DFT results

Ta<sub>6</sub>MoW<sub>4</sub>Co (space group Imm2) | r²SCAN | mean interatomic distance between tungsten and its 8 nearest neighbouring atoms: 2.772 Å
Y<sub>2</sub>Cu<sub>2</sub>O<sub>5</sub> (space group C2/m), (010) slab, d<sub>slab</sub> = 7.8 Å | r²SCAN | E<sub>vac</sub> − E<sub>CBM</sub>: 4.26 eV
Pb<sub>2</sub>CdSnSe<sub>4</sub> (space group R3m) | PBEsol | minimum optical phonon frequency ω<sub>min</sub> at the Γ point (imaginary modes negative): 44.21 1/cm
Ti<sub>2</sub>ZnSn (space group P4/mmm), neutral point defect V<sub>Ti</sub>, vs. pure elements, 32 atoms/cell | optPBE-vdW (remark: doubtful: it includes the strain energy of another functional's geometry) | ΔE<sub>f</sub>: 1.21 eV
Ti<sub>2</sub>Co<sub>3</sub>Al<sub>3</sub> (space group P4mm), point defect Pb<sub>Al</sub> (12-fold site), 1 in every 12 substituted | PBEsol | mean density of states in a window of roughly ±0.4 eV centred on E<sub>F</sub>: 0.651 states/eV per atom
Zr<sub>3</sub>N<sub>2</sub> (space group Immm), (100) slab, d<sub>slab</sub> = 9.8 Å | r²SCAN+SOC | mean density of states in a window of roughly ±0.2 eV centred on E<sub>F</sub>: 0.610 states/eV per atom
Mn4Al4SiGe3 (space group I4mm) | PBEsol | magnetic moment: 0.55 μB/atom
SrCuO2 (space group Cmcm), Ag substituting for Sr, 1 in 8 | r²SCAN | substitution energy E<sub>sub</sub>: 5.70 eV
InGa<sub>2</sub>As<sub>3</sub> (space group Pmm2) | HSE06 | calculated largest E<sub>g</sub> near the Fermi energy: 0.881 eV | calculated energy gap between occupied and unoccupied states: 0.881 eV
Ti<sub>4</sub>CrCN<sub>4</sub> (space group C2/m), neutral point defect V<sub>Ti</sub> (next to 1 C and 5 N), vs. pure elements, 30 atoms/cell | PBEsol (remark: not the ground state) | ΔE<sub>f</sub>: 3.99 eV
Pd6AuZn2, (010) film, about 11 Å thick ({001} on the underlying tetragonal axes), with Ni for the outermost Pd | HISS (remark: doubtful) | work function: 4.09 eV
HgCN<sub>2</sub> (space group P2<sub>1</sub>/c), point defect Au<sub>Hg</sub>, 1 in every 8 substituted | rVV10 (remark: doubtful) | total spin moment m<sub>s</sub> of the cell: 0.332 Bohr magnetons | maximum local spin moment: 0.044 Bohr magnetons
TaNi<sub>5</sub> (space group C2/m), (100) slab, d<sub>slab</sub> = 15.2 Å | PBEsol | mean density of states in a window of roughly ±0.2 eV centred on E<sub>F</sub>: 0.914 states/eV per atom
VRh<sub>5</sub>, (010) surface slab, ca. 11 Å thick, outermost rhodium exchanged for iridium | PBEsol | work function: 5.24 eV
RuSb (space group Pnma), (010) slab, d<sub>slab</sub> = 9.5 Å | OFR2 | work function: 4.49 eV
Pd<sub>4</sub>Cu (space group I4/mmm), (110) slab, d<sub>slab</sub> = 3.9 Å | r²SCAN+D3(BJ) | surface formation energy: 2.18 J m⁻²
BeP<sub>2</sub> (space group C2/c), point defect Al<sub>P</sub> (site 1 of 5), 1 in every 16 substituted | PBEsol (remark: doubtful) | total spin moment m<sub>s</sub> of the cell: 0.222 Bohr magnetons | maximum local spin moment: 0.031 Bohr magnetons
Ti<sub>8</sub>C<sub>2</sub>N (space group C2/m) | r²SCAN | volume: 13.9 Å³ per atom
MgAgCl<sub>3</sub> (space group P2<sub>1</sub>/m), (010) slab, d<sub>slab</sub> = 13.0 Å | HSE06 | E<sub>vac</sub> − E<sub>CBM</sub>: 3.08 eV
HfS (space group I41md), (110) surface, 11.9 Å film | LDA | calculated band-gap energy: 0.00 eV
BaAu2Si (space group I41/amd) | PBEsol (remark: without LO-TO splitting) | highest Γ-point phonon frequency: 437 1/cm
TiNbMnRu (space group P4mm), (110) slab, d<sub>slab</sub> = 6.4 Å | r²SCAN (remark: doubtful) | magnetic moment: 0.39 μB/atom
Ga<sub>2</sub>Al<sub>5</sub>PAs<sub>6</sub> (space group Cm), neutral point defect P<sub>Ga</sub> (next to 4 As), vs. pure elements, 28 atoms/cell | PBEsol | ΔE<sub>f</sub>: 2.29 eV
Nb2Pt (space group C2/m) | PBEsol+DMFT | largest lasting magnetic moment of any d shell in the paramagnetic regime: 0.093 Bohr magnetons | largest instantaneous d-shell magnetic moment: 1.731 Bohr magnetons | effective mass enhancement: 1.093